α-cristobalite SiO2(101) with 4.9 single silanols per nm², band of the torsion of OH2 bonded to La (mixed with the rock of OH2 bonded to La; one mode per cell) at the reacting site after the step La-O-H* + Hf(NMe2)4 → La-O-Hf(NMe2)3* + HNMe2 (earlier: LaCp3 binds at O-H and loses Cp as CpH, then H2O replaces the grafted group's Cp with OH, releasing CpH (twice)), 1.6 nm² cell | rev-vdW-DF2 (remark: not checked against measurements; other bonds also changed, which the equation doesn't show; the product may have lower forms) | infrared intensity (per cell, field normal to the surface): 47 km/mol
β-Si3N4(0001) with 6.0 NH2/nm² and 6.0 NH/nm², band of the antisymmetric N-H stretch of NH2 bonded to Hf (2 modes per cell) at the reacting site after the step N-Hf(NH2)(NMe2)2* + NH3 → N-Hf(NH2)2(NMe2)* + HNMe2 (earlier: Hf(NMe2)4 binds at N-H and loses NMe2 as HNMe2, then NH3 replaces the grafted group's NMe2 with NH2, releasing HNMe2), 1.5 nm² surface cell | PBEsol (remark: not checked against measurements; another conformer than in r2SCAN+rVV10; the product may have lower forms; rough, from few k-points) | infrared intensity (per cell, summed over both in-plane directions): 5.9 km/mol
Si(111) surface with all other sites capped by H, band of the bend of SiH bonded to three Si (4 modes per cell) at the reacting site after the step B2H6(g) → BH3* + BH3(g) (at two neighbouring top atoms (bare Si and bare Si)), 1.2 nm² surface cell | rev-vdW-DF2 (remark: not checked against measurements; the product may have lower forms) | infrared intensity (per cell, field normal to the surface): 0.2 km/mol
hydroxylated monoclinic HfO2(-111), with 2.3 terminal OH and 2.3 bridging OH per nm², band of the skeletal bend at C bonded to two C and N (mixed with the bend of CH bonded to two C; the highest in wavenumber of 3 such; one mode per cell) at the reacting site after the step OH* + aniline → NHPh* + H2O, 1.3 nm² cell | rev-vdW-DF2 (remark: not checked against measurements; the product may have lower forms) | infrared intensity (per cell, field normal to the surface): 24 km/mol
hydroxylated (1-102) surface of α-Al2O3 at OH coverages of 4.1 nm⁻² (terminal) and 4.1 nm⁻² (bridging), band of the antisymmetric C-H stretch of CH3 bonded to Si (6 modes per cell) at the reacting site after the step O-H* + SiMe3(NMe2) → O-SiMe3* + HNMe2, 1.2 nm² surface cell | r²SCAN+rVV10 (remark: not checked against measurements; the product may have lower forms) | infrared intensity (per cell, field normal to the surface): 24 km/mol
bare (111)-oriented Rh, band of the bend of CH bonded to two C and Ru (mixed with the C-C stretch of CH bonded to two C and Ru; the 3rd highest in wavenumber of 6 such; 2 modes per cell) at the reacting site after the step RuCp2 → Ru(C5H5)* + C5H5*, 1.0 nm² surface cell | PBEsol (remark: not checked against measurements; the product may have lower forms) | infrared intensity (per cell, field normal to the surface): 0.8 km/mol
bare (0001)-oriented Ru, band of the torsion of CH3 bonded to three Ru (mixed with the rock of CH3 bonded to three Ru; one mode per cell) at the reacting site after the step InMe3 → InMe2* + Me*, 1.0 nm² surface cell | r²SCAN+rVV10 (remark: not checked against measurements; the product may have lower forms) | infrared intensity (per cell, field normal to the surface): 0.0 km/mol
bare amorphous InGaZnO4, band of the rock of CH3 bonded to Al (the lower in wavenumber of 2 such; one mode per cell) at the reacting site after the step AlMe2* → AlMe* + Me* (earlier: AlMe3 monomer dissociates at its bond to Me), 1.2 nm² cell | rev-vdW-DF2 (remark: not checked against measurements; one small patch, and a learned potential made the glass; the product may have lower forms) | infrared intensity (per cell, field normal to the surface): 0.3 km/mol
bare (111)-oriented Ir, band of the C-H stretch of CH bonded to two C and Pt (2 modes per cell) at the reacting site after the step Pt(MeCp)Me3 → Pt(MeCp)Me2* + Me*, 1.0 nm² surface cell | rev-vdW-DF2 (remark: not checked against measurements; other bonds also changed, which the equation doesn't show; the product may have lower forms) | infrared intensity (per cell, field normal to the surface): 1.6 km/mol